Within Stillinger-Weber (force field), Zn3SeTe2 in Imm2 is found to have a K$_{0}$ of 69 GPa.